{"compound": "Al in place of Hf paired with a vacancy of O at the head-to-tail 90° domain wall on (011) in polar orthorhombic (Pca21) HfO2", "system": "a twin that exchanges b and c, by the operation (a,c,b), charge +1, defect at (0.5, 0, 0.5) and (0.25, -0.25, 0.75) of the non-polar parent's cell, 3-fold O site, one defect per 74 Å² of wall, wall moving with oxygen staying in its cation tetrahedron", "method": "LDA on r2SCAN+rVV10 geometries", "remark": "not checked against measurements", "pristine-wall migration barrier for the same area of wall [eV]": 0.088}
{"compound": "indium zinc oxide (amorphous, 1 In per 1 Zn)", "system": "H atom (neighbours Zn at 1.61 Å (which has 3 O), Zn at 1.66 Å (2 O); nearest O at 2.77 and 2.81 Å) at an O vacancy holding one H (charge 0; as H on metal; the missing O was bonded to 1 In and 2 Zn; nearest metals Zn at 1.8 Å, Zn at 1.9 Å, In at 2.7 Å, Zn at 3.2 Å and Zn at 3.7 Å)", "method": "LAK on r2SCAN geometries", "remark": "not checked against measurements; a learned potential made the glass; this form is never the stable one in HSE06", "¹H Fermi contact hyperfine coupling [MHz]": 32, "¹H A-tensor principal value (smallest by absolute value) [MHz]": 30.2, "principal ¹H hyperfine coupling constant of intermediate magnitude [MHz]": 30.8, "largest-magnitude eigenvalue of the ¹H hyperfine matrix [MHz]": 35.1}
{"compound": "NbN", "space_group": "Fm-3m", "system": "relaxed shear on the (110) plane in the [1-10] direction at a fixed hydrostatic pressure of −2 GPa, stress and strain measured from equilibrium at that pressure", "method": "r2SCAN", "remark": "in r2SCAN the structure is unstable, or nearly so, even before it's strained", "relative volume change at 1.4% shear strain [%]": 0.0, "relative volume change at 3.5% shear strain [%]": 0.2, "relative volume change at 7% shear strain [%]": 0.8, "relative volume change at 10.5% shear strain [%]": 1.8, "relative volume change at 14% shear strain [%]": 3.1, "relative volume change at 17.5% shear strain [%]": 4.7}
{"compound": "dangling bond on an As atom bonded to three Ga, near the HfO2–GaAs(110) interface", "system": "1.2 Å into the GaAs from interface 2, the lower (110) face of GaAs against HfO2, total charge 0, reaction: As• + HF → As-F + H", "method": "r2SCAN+rVV10", "remark": "one path at one site in one model; the dangling bond's spin starts on another atom; the released atom ends up bonded, not free; an end point may not be fully relaxed; the path dips below its start; the reactants have a lower arrangement; not checked against measurements", "energy of the initial state with respect to the neutral dangling bond plus free HF [eV]": 0.03}
{"compound": "gallium zinc oxide (amorphous, 2 Ga per 1 Zn)", "system": "O atom (bonded to 1 Ga and 3 Zn; 3.72 Å from the defect) at interstitial H (charge -1; as H on metal; nearest metals Ga at 1.6 Å, Zn at 1.8 Å, Ga at 3.0 Å, Ga at 3.1 Å and Ga at 3.2 Å)", "method": "r2SCAN", "remark": "not checked against measurements; a learned potential made the glass; usually not the lowest form at this charge; includes a lasting rearrangement of the glass; without the cell's charged background, about 0.2 eV higher per unit of positive charge; with the core hole its sign may differ", "O 1s binding energy shift without final-state effects, relative to the O average in the defect-free film [eV]": 0.22, "initial-state contribution to the O 1s binding energy shift, referenced to the same atom with no defect present [eV]": -0.32}
{"compound": "Q³ α-cristobalite SiO2(101) surface (4.9 SiOH nm⁻²)", "system": "band of the Hf-O stretch of OH bonded to Hf (one mode per cell) at the reacting site after the step Hf-O-H* + ZnEt2 → Hf-O-ZnEt* + C2H6 (earlier: HfCl4 binds at O-H and loses Cl as HCl, then H2O replaces the grafted group's Cl with OH, releasing HCl (three times)), supercell cross-section 1.6 nm²", "method": "PBEsol", "remark": "not checked against measurements; another conformer than in r2SCAN+rVV10; the product may have lower forms; less sure, as it couples to atoms that were held; rough, from few k-points", "absolute IR intensity A per cell (E ∥ surface, both directions summed) [km/mol]": 100}
{"compound": "gaseous MnC12H17N3 in the saturated vapor over solid Mn2(C7H12N3)2(C5H5)2 (C7H12N3 has SMILES C1CN=C2[N-]CCCN2C1)", "system": "molecular crystal, space group P-1, Z = 1 in the primitive cell", "method": "r2SCAN-D4//rev-vdW-DF2", "remark": "the same calculation in rev-vdW-DF2 missed its lab check on differences between like compounds; melting and decomposition are ignored; this method overstates metal-organics' vapor pressures, on average over tenfold; the crystal's bond lengths may be wrong, to judge by measurements; a very soft mode may overstate the entropy and pressure", "mole fraction in the saturated vapor at a total pressure of 1 Torr": 0.11}
{"compound": "hydroxylated α-Al2O3(0001), with 15.3 bridging OH per nm²", "system": "band of the bend of OH bonded to two Al (mixed with the bend of OH bonded to two Al and Hf; the 3rd highest in wavenumber of 3 such; one mode per cell) at the reacting site before the step O-H* + (O)2HfCl2* → (O)3HfCl* + HCl (earlier: HfCl4 binds at O-H and loses Cl as HCl, then the grafted group loses Cl as HCl to another O-H), 1.4 nm² cell", "method": "PBEsol", "remark": "not checked against measurements; rough, from few k-points", "absolute IR intensity A per cell (E ∥ surface, both directions summed) [km/mol]": 360}
{"compound": "pristine Al(111)", "system": "band of the umbrella of CH3 bonded to N (one mode per cell) at the reacting site before the step SiMe3* → SiMe2* + Me* (earlier: SiMe3(NMe2) dissociates at its bond to NMe2), supercell cross-section 1.1 nm²", "method": "rev-vdW-DF2", "remark": "not checked against measurements", "IIR per cell (E ⊥ surface) [km/mol]": 0.0}
{"compound": "Mo3Si", "space_group": "Pm-3n", "system": "Br at a vacancy trap on the Mo sublattice, Br with 6 Mo and 3 Si neighbors, including Mo vacancy formation, chemical potentials from gaseous Br2 for Br and the pure element for Mo", "method": "RPBE on rescaled r2SCAN geometries", "remark": "not checked against measurements", "solution energy without ZPE correction [eV]": 5.01, "solution energy including r2SCAN zero-point energy [eV]": 5.03}
{"compound": "O vacancy near the o-Hf0.5Zr0.5O2(100)/a-Al2O3 interface", "system": "d = 4.2 Å from interface 1 into a-Al2O3, local coordination 3 × Al", "method": "HSE06", "remark": "one site in one model", "net spin magnetic moment in charge state +1 [μB]": 1, "closest Al–Al distance across the vacancy at charge +1 [Å]": 3.52, "largest atomic Hirshfeld spin population, on Al, charge state +1 [μB]": 0.46}
{"compound": "amorphous TiSi2O6", "system": "one Xe atom, at one cell's bottleneck, in a ring of 4 Ti, 4 Si and 8 O atoms, centred 1.49 Å from the nearest atom of the undisturbed glass, closest contact Xe to O 2.76 Å, at the transition state", "method": "r2SCAN+rVV10", "remark": "a learned potential made the glass; bonds of the glass change", "highest harmonic normal-mode frequency of the gas species with the glass network fixed [1/cm]": 160, "2nd highest guest harmonic frequency in the frozen-host approximation [1/cm]": 100}